| Crystal | Case | Functional | Remark | Result |
|---|---|---|---|---|
| bare W(110) | reaction Hf(NMe2)4 → Hf(NMe2)3* + NMe2* (Hf(NMe2)4 = tetrakis(dimethylamido)hafnium) at a full inhibitor layer of imidazole (bound by imidazole → C3H3N2* + ½ H2; 6.1 per nm²), 1.48 nm² cell, gas at 10 Pa | transition-state theory on rev-vdW-DF2//r2SCAN+rVV10 | not checked against measurements; from a constrained structure, not a true saddle; with estimated vibrations | common logarithm of the forward reaction rate coefficient (per second, from the adsorbed state) at 250 °C -46.4 |
| aminated monoclinic HfO2(001) surface with 3.8 NH2 and 3.8 OH groups per nm² (all in bridging sites) | reaction C4H9S* + H* → BuSH at a full inhibitor layer of butanethiol (bound by BuSH + NH2* → C4H9S* + NH3; 3.8 per nm²), simulation cell cross-section 1.06 nm² | transition-state theory on ωB97M-V//r2SCAN+rVV10 | r2SCAN+rVV10 missed its lab check on layers' densities and losses; the slab has a lower form | Arrhenius activation energy for desorption of the gaseous product at 250 °C 1.26 eV; log10 of the desorption rate constant of the gaseous product in s⁻¹ at 250 °C 5.7 |
| TiN(111) capped by 1 ML O in the next-layer N positions, with one in three O bearing H | H2 adsorbed on a full inhibitor layer of trimethoxy(propyl)silane (bound by Si(nPr)(OMe)3 + H* → SiC5H13O2* + CH4O; 1.8 per nm²), simulation cell cross-section 1.62 nm² | transition-state theory on optB88-vdW//r2SCAN+rVV10 | r2SCAN+rVV10 missed its lab check on layers' densities and losses | Arrhenius Ea for molecular desorption at 250 °C 0.06 eV; log10 of the rate coefficient for molecular desorption in s⁻¹ at 150 °C 12.3; log10 of the rate coefficient for molecular desorption in s⁻¹ at 250 °C 12.4; log10 of the rate coefficient for molecular desorption in s⁻¹ at 350 °C 12.5; log10 of the rate coefficient for molecular desorption in s⁻¹ at 450 °C 12.5 |
| Ru (0001), bare | reaction TaCl5 → TaCl4* + Cl* at a full inhibitor layer of (dimethylamino)trimethylsilane (bound by SiMe3(NMe2) → SiC5H14N* + ½ H2; 1.9 per nm²), less one molecule per cell,, simulation cell cross-section 1.57 nm² | r2SCAN+rVV10 | an unconfirmed saddle | Ta–Cl distance between the reacting atoms in the transition state 2.98 Å; Cl–Ru distance between the reacting atoms in the transition state 2.48 Å |
| Cu (111), bare | bis(cyclopentadienyl)dimethylhafnium adsorbed on a full inhibitor layer of butanethiol (bound by BuSH → C4H9S* + ½ H2; 6.1 per nm²), A = 1.48 nm², P = 10 Pa | transition-state theory on r2SCAN+rVV10 | not checked against measurements; with estimated vibrations | lg θeq for molecular adsorption at 250 °C, with no reactions considered -10.6 |
| bare cubic-phase TaN(100) with a distortion | MoO2Br2 adsorbed, simulation cell cross-section 1.54 nm² | RPBE//r2SCAN+rVV10 | not checked against measurements; its electronic state is in doubt; the ideal slab's distortion is peculiar to this cell | E_ads of the molecule (negative = bound) -3.98 eV |
| amorphous Si3N4 with 4.3 NH2 and 4.3 NH per nm², carrying the product of N-H* + Ru(cymene)(chd) → N-Ru(cymene)(chd·H)* | H2 adsorbed, A = 1.16 nm², P = 10 Pa | transition-state theory on HSE06-D3(BJ)//r2SCAN+rVV10 | not checked against measurements; one patch of a glass that a learned potential made; the reference surface relaxed to a lower form; the slab has a lower form | lg θeq for molecular adsorption at 250 °C, with no reactions considered -8.2 |
| Mo (110), bare | reaction [C4H9O3P]H* + MoF6 → [C4H9O3P]MoF5* + HF at a full inhibitor layer of butylphosphonic acid (bound by BuPO3H2 → PC4H10O3* + ½ H2; 5.9 per nm²), less one molecule per cell,, A = 1.54 nm², P = 10 Pa | transition-state theory on r2SCAN+rVV10 | not checked against measurements; each molecule is taken to wait as the bound ion; from a constrained structure, not a true saddle; the reference layer relaxed to a lower form; the top may be a constrained point on the way into the layer; with estimated vibrations | log10 of the fraction of impinging molecules that react at 400 °C 0.0 |
| amorphous SiO2 surface bearing 4.1 OH groups per nm² | reaction O-H* + CoCp(CO)2 → O-Co(CO)2* + CpH (CoCp(CO)2 = dicarbonyl(cyclopentadienyl)cobalt) at a full inhibitor layer of (dimethylamino)trimethylsilane (bound by SiMe3(NMe2) + H* → SiC3H9* + C2H7N; 2.8 per nm²), less one molecule per cell,, A = 1.45 nm², P = 10 Pa | transition-state theory on optB88-vdW//r2SCAN+rVV10 | not checked against measurements; one patch of a glass that a learned potential made; the slab has a lower form; with estimated vibrations | log10 of the site-normalised net rate (s⁻¹) at 150 °C, parallel reactions not considered -16.3; log10 of the site-normalised net rate (s⁻¹) at 250 °C, parallel reactions not considered -13.3; log10 of the site-normalised net rate (s⁻¹) at 350 °C, parallel reactions not considered -11.2 |
| wurtzite CoO(0001) with 5.7 bridging OH per nm² (a model of cobalt's native oxide), carrying the product of RuCp2 → C10H9Ru* + H* (by C-H scission, and then H2O leaves to the gas, taking the surface's OH with it) | reaction Ru(C5H5)(C5H4)* + H2 → RuH(C5H4)* + CpH, simulation cell cross-section 1.40 nm² | HSE06-D3(BJ)//r2SCAN+rVV10 | not checked against measurements; the precursor's own reaction is doubtful | Ea from the adsorbed state 2.02 eV; ΔETS (vs. separated reactants) 1.89 eV; final-state energy with products adsorbed, relative to reactants at infinite separation 1.76 eV; energy of the separated products relative to the separated reactants 2.86 eV; desorption energy of the gaseous by-product 1.09 eV |